formula  symmetry  method  shear modulus [GPa]  Young's modulus [GPa]
La2O2Se  P-3m1  r2SCAN  50  129
Ag5Sn2  C2/c, monoclinic  r2SCAN  19  53
LaIr2GaSi  P4/nmm  r2SCAN  51  138
ScInTe2  R-3m, rhombohedral  r2SCAN  23  56